Computed values

SrPd3Cu2 (space group P6/mmm, no. 191), in the unit cell of SrPd3Au2 by r2SCAN → density of electronic states g(E) within roughly 0.2 eV on either side of the Fermi level 0.356 states/eV per atom
ZrAs2O6F2 (space group P-3m1, no. 164), -1.2% strain applied along the [0001] axis by HSE06+D3 → calculated bandgap energy 5.86 eV
Pt2In (space group Fm-3m, no. 225), at p = 15 GPa by r²SCAN+SOC → volume 17.8 Å^3/atom
C14H14Cl2N2OZn (space group P-1), at 3 GPa by r²SCAN+D3(BJ) → calculated direct band gap 1.933 eV